{"formula": "Sc2RhAg", "sg": "P4/mmm", "xc": "r²SCAN", "interband part of Im ε(ω) at a photon energy of 3 eV": 7.3, "interband part of Im ε(ω) at a photon energy of 5 eV": 8.3}
{"formula": "La2Zn4Ge3Si", "sg": "P-4m2, no. 115", "xc": "r²SCAN", "interband part of Im ε(ω) at a photon energy of 3 eV": 19, "interband part of Im ε(ω) at a photon energy of 5 eV": 6.9}